Within r2SCAN, AcGaIrO₆ (space group P312, #149) is found to have an average electron effective mass of 1.60 m0.
Within r2SCAN, half-Heusler YNiBi is found to have a Pugh ratio (K/G) of 1.60, a longitudinal speed of sound of 4.26 km s⁻¹, a transverse sound velocity of 2.49 km s⁻¹, a Debye sound velocity v_D of 2.76 km s⁻¹, a Debye temperature of 292 K and a κ_L,min of 0.65 W/(m K).
Sr2Co2O5 (space group Ima2) was studied in r2SCAN+U, where its strontium electric field gradient (V_zz) equals -4.97 ×10²¹ V/m², its Sr quadrupolar asymmetry parameter η_Q equals 0.37, its Sr NQCC (absolute value) equals 36.6 MHz and its highest-frequency Sr NQR line equals 6.04 MHz.
Within r2SCAN, BaZnF₆ (space group R3̄m, #166) is found to have a barium electric field gradient (V_zz) of -2.27 ×10²¹ V/m², a Ba quadrupolar asymmetry parameter η_Q of 0.00, a Ba NQCC (absolute value) of 13.0 MHz, a highest-frequency Ba NQR line of 6.49 MHz, a zinc electric field gradient (V_zz) of -0.48 ×10²¹ V/m² and a Zn quadrupolar asymmetry parameter η_Q of 0.00.
LiCuTe (space group P4/nmm, #129) was studied in r2SCAN, where its density-of-states mass of conduction electrons equals 0.90 m0, its conduction band effective density of states N_c at 300 K equals 2.2e+19 cm⁻³, its energy difference between the first and second conduction bands equals 0.00 eV, its effective mass of holes equals 0.40 m0, its hole DOS effective mass equals 1.7 m0 and its valence-band effective DOS at 300 K equals 5.3e+19 cm⁻³.
Within r2SCAN+rVV10, LiPH₂Se₂ (space group C2/m, #12) is found to have an in-plane electron mass of 0.39 m0, a density-of-states mass of conduction electrons of 0.63 m0, a conduction band effective density of states N_c at 300 K of 1.3e+19 cm⁻³, an energy difference between the first and second conduction bands of 1.12 eV, an effective mass of holes of 0.99 m0 and an intralayer hole effective mass of 0.78 m0.
Ta₃CrB₈ (space group P6/mmm, #191) was studied in r2SCAN, where its chromium electric field gradient (V_zz) equals 3.11 ×10²¹ V/m², its Cr quadrupolar asymmetry parameter η_Q equals 0.00, its Cr NQCC (absolute value) equals 11.3 MHz and its highest-frequency Cr NQR line equals 5.65 MHz.
RuSb₄ (space group C2/c, #15) was studied in r2SCAN+rVV10, where its perceptual lightness L* equals 77, its CIELAB red-green coordinate a* equals 0.00, its CIE b* equals -2 and its C*_ab equals 2.
Within r2SCAN, BaMgRu₂Ge₂ (space group P4mm, #99) is found to have a reflectance at 450 nm of 40 %, a reflectance at 550 nm of 42 %, a reflectance at 633 nm of 41 % and a reflectance at 650 nm of 40 %.
NbV₃Mo (space group C2/m, #12) was studied in r2SCAN, where its Mo magnetic moment equals -0.11 μ_B.
Within r2SCAN, Ba₃Au₄Al₄ (space group I4̄3m, #217) is found to have a number of electrons in occupied 5p states per Ba atom of 6.0, an occupied Ba 5p band centre relative to E_F of -13.90 eV, a number of electrons in occupied 5d states per Au atom of 9.7, an occupied Au 5d band centre relative to E_F of -5.07 eV, a number of electrons in occupied 3p states per Al atom of 2.6 and an occupied Al 3p band centre relative to E_F of -2.91 eV.
SrAgZnF₆ (space group C2/c, #15) was studied in r2SCAN, where its single-crystal elastic constant C46 equals -7.3 GPa.
Within r2SCAN, Sc3Pt4Al4 (space group Immm) is found to have a theoretical energy band gap of 0.00 eV.
C16H13N3O5 (space group P21) was studied in HSE06, where its theoretical E_g^dir equals 3.07 eV and its theoretical E_g^SOC equals 3.07 eV.
Rb₄La₃USe₈ (space group R3̄m, #166) was studied in r2SCAN+rVV10, where its density-of-states mass of conduction electrons equals 1.0 m0, its conduction band effective density of states N_c at 300 K equals 2.5e+19 cm⁻³, its splitting between the lowest CB and the next like-spin CB equals 0.01 eV, its hole DOS effective mass equals 20 m0, its valence-band effective DOS at 300 K equals 2.3e+21 cm⁻³ and its energy offset ΔE to the next same-spin valence band equals 0.00 eV.
Within r2SCAN, Ba3NpN4 (space group Pmn21) is found to have a formation energy relative to the convex hull of 6 meV atom⁻¹, a cohesion energy of 4.71 eV atom⁻¹, a D_calc of 7.10 g cm⁻³ and a formation energy E_f calculated with spin–orbit coupling (SOC) of -1.028 eV atom⁻¹.